Computed values

With HISS, we obtain for the (100) facet of orthorhombic CaLa₂Ni₂ (Cmmm) (film thickness 6.2 Å) (remark: doubtful: it includes the strain energy of another functional's geometry) a specific surface energy of 0.8 J m⁻².
Calculations on the (100) facet of orthorhombic Cu₂InSn (Pmmn) (film thickness 8.1 Å) with HSE06 hybrid DFT (remark: doubtful: it includes the strain energy of another functional's geometry) yield a specific surface energy of 0.9 J m⁻².
With HSE06 hybrid DFT, we obtain for the (010) facet of orthorhombic CdMgSSe (Pmc2₁) (film thickness 21.5 Å) a specific surface energy of 0.4 J m⁻².
With PET-OMat-S (machine-learned potential), we obtain for the (110) facet of cubic Al₃V₂ (P4₁32) (film thickness 9.4 Å) a specific surface energy of 2.0 J m⁻².
Calculations on the (010) facet of monoclinic HfMg₂O₄ (C2/m) (film thickness 8.2 Å) with DFT-LDA (remark: doubtful: it includes the strain energy of another functional's geometry) yield a specific surface energy of 1.7 J m⁻².
With HSEsol, we obtain for the (100) facet of orthorhombic Cl₂LiRb (Cmcm) (film thickness 8.2 Å) (remark: doubtful: it includes the strain energy of another functional's geometry) a specific surface energy of 0.2 J m⁻².
With DFT (PBEsol), we obtain for the (112̄0) facet of rhombohedral As₂CdSn₂ (R3̄m) (film thickness 6.1 Å) a specific surface energy of 0.7 J m⁻².
With HSE06 hybrid DFT, we obtain for the (010) surface of wolframite-type MgMoO4 (P2/c) (11.4 Å film) a specific surface energy of 0.4 J m⁻².
Calculations on the (100) facet of tetragonal AsClNbO₅Rb (P4/nmm) (film thickness 10.0 Å) with r²SCAN+D3(BJ)-ATM yield a specific surface energy of 0.6 J m⁻².
Calculations on the (010) surface of NiAsS (Pca21) (16.8 Å film) with r²SCAN+rVV10 yield a specific surface energy of 0.9 J m⁻².
Calculations on the (100) facet of tetragonal C₃Si₂W (I4̄m2) (film thickness 6.2 Å) with HSE06 hybrid DFT (remark: doubtful: it includes the strain energy of another functional's geometry) yield a specific surface energy of 1.7 J m⁻².
With HSE06 hybrid DFT, we obtain for the (110) facet of cubic MgPdRhSc (F4̄3m) (film thickness 8.9 Å) (remark: doubtful: it includes the strain energy of another functional's geometry) a specific surface energy of 1.4 J m⁻².